Calculated properties

Compound, System, Theory, Remark, Manganese-55 hyperfine tensor eigenvalue closest to zero [MHz], Intermediate-magnitude principal value of the ⁵⁵Mn hyperfine tensor [MHz], ⁵⁵Mn hyperfine matrix eigenvalue with the largest absolute value [MHz], Core-polarisation part of the ⁵⁵Mn Fermi contact term [MHz]
zinc blende SiGe, "Mn substituting for Si (Mn_Si), an ordered alloy, charge -2, spin 5/2, about Td symmetry, nucleus: Mn with 4 Ge at 2.46 Å, part of the defect and with the most spin", HSE06, "transition-metal guests' couplings missed their lab check; the orbital term is left out, and may be large", -50.2, -50.2, -50.2, -216
wurtzite GaN, "Mn–Sc defect pair (Mn_Ga–Sc_Ga), charge +1, spin 3/2, about Cs symmetry, nucleus: Mn with 4 N at 1.85 to 1.96 Å, part of the defect and with the most spin", HSE06, "transition-metal guests' couplings missed their lab check; the orbital term is left out, and may be large", -31.1, -102, -135, -252